DFT results

Compound, Symmetry, Case, Functional, Remark, Result
Y2Ni3Cu, P63/mmc, "neutral yttrium vacancy (V_Y), 36-atom cell, from the pure elements", PET-OMat-S (machine-learned potential), -, formation energy 0.4 eV
Ta3WSe8, Cm, -, PET-OMAD-S (machine-learned potential), doubtful: it includes the strain energy of another functional's geometry, formation enthalpy -0.8 eV per atom